Sr6N2OF3 (010) (C2/m), slab thickness = 5.6 Å | MS1 (remark: doubtful: it includes the strain energy of another functional's geometry) | surface energy: 0.9 J/m^2
Ga2PtIrBa (100) (P4/nmm), slab thickness = 8.7 Å | hybrid DFT (HSE06) (remark: doubtful: it includes the strain energy of another functional's geometry) | surface energy: 1.0 J/m^2
Al2In3P4As (100) (C2), slab thickness = 9.1 Å | hybrid DFT (HSE06) (remark: doubtful: it includes the strain energy of another functional's geometry) | surface energy: 1.5 J/m^2
quaternary Heusler CrFeCoGe (F-43m), (110) surface, 4.0 Å film | SevenNet-0 (machine-learned potential) | surface energy: 1.9 J/m^2
gamma-ZrH (101), slab thickness = 10.8 Å | DFT (r2SCAN) | surface energy: 1.6 J/m^2
MgCdS2 (Cm), (010) surface, 6.1 Å film | PET-MAD-S 1.6 (machine-learned potential) | surface energy: 0.6 J/m^2
InTi4SbN2 (11-20) (P-6m2), slab thickness = 4.7 Å | r2SCAN+D3(BJ)-ATM (remark: doubtful: it includes the strain energy of another functional's geometry) | surface energy: 1.8 J/m^2
atokite (SnPd3), (311) slab, slab thickness = 7.2 Å | hybrid DFT (HSE06) (remark: doubtful: it includes the strain energy of another functional's geometry) | surface energy: 1.4 J/m^2
IrHf2 (001) (I4/mmm), slab thickness = 10.4 Å | DFT-LDA (remark: doubtful: it includes the strain energy of another functional's geometry) | surface energy: 2.3 J/m^2
NbLaPO (100) (P4/nmm), slab thickness = 6.0 Å | SevenNet-l3i5 (machine-learned potential) | surface energy: 1.1 J/m^2
Ga4V2Sc (101) (I4/mmm), slab thickness = 12.0 Å | WC (remark: doubtful: it includes the strain energy of another functional's geometry) | surface energy: 1.7 J/m^2
Bi2ZnO6 (11-20) (P-31m), slab thickness = 8.2 Å | DFT (PBEsol) | surface energy: 0.9 J/m^2